Q: What does r2SCAN give for MgNb3O8 [Cm, #8]?
A: The largest atomic moment is 0.17 μB, the magnetisation is 0.00 T and the lead of parallel spins over the best other order is -21 meV per magnetic atom.

Q: What does derived from HSE06, and from the study of self-trapping (r2SCAN, with the carrier's self-interaction removed), with any spin-orbit correction give for Mg2TeO5 [C2/c, #15]?
A: The calculated band gap, with any spin-orbit shift, less the depth of the self-trapped hole's level is 2.32 eV.